We ran r²SCAN on S on As's site next to Zn on Ga's site in zinc-blende GaAs (F-43m) and found that its lowest energy found relative to the nearest pair (charge 0, 4.7 Å apart) is 0.32 eV.